First-principles data

Compound & System & Method & Remark & Result \\
\hline
SiH3Cl(a) → SiH2Cl(a) + H(a) on Si-terminated t-MoSi2(112) predosed to a coverage of 19.4 Mo atoms/nm² & slab area 1.24 × 10⁻¹⁴ cm² per cell & optB88-vdW//rev-vdW-DF2 & the same calculation in rev-vdW-DF2 missed its lab check on clean surfaces' barriers; the path may rise further; only an estimate, as no saddle converged & energy of the transition state relative to the gas-phase reactant -0.73 eV \\
fragmentation of adsorbed Ti(CH3)Cl3 into adsorbed Ti(CH3)Cl2 and one chlorine adatom on the Si-terminated (111) face of C54 TiSi2 precovered with titanium at an areal density of 17.6 atoms/nm² & slab area 1.36 × 10⁻¹⁴ cm² per cell & rev-vdW-DF2 & this method missed its lab check on clean surfaces' barriers; the program warned about an electronic state & energy of the transition state relative to the gas-phase reactant -5.32 eV \\
dissociation of adsorbed SiF3I into adsorbed SiF3 and adsorbed I on the Si-terminated (021) surface of ZrSi2 (c < a < b setting) & - & RPBE//rev-vdW-DF2 & the saddle is mainly another motion than the bond's breaking & energy of the transition state relative to the gas-phase reactant 0.46 eV \\
Si3H8* → SiH3SiH2SiH2* + H* on the Ni-terminated (100) surface of δ-Ni2Si (b < a < c setting) with 2.9 CH2CHCH2/nm² preadsorbed & slab area 1.05 × 10⁻¹⁴ cm² per cell & RPBE//rev-vdW-DF2 & the layer rearranges into a higher form than its reference, and a lower one may exist & energy of the transition state relative to the gas-phase reactant 0.07 eV; energy of the transition state less that on the clean surface, both relative to the gas 2.26 eV \\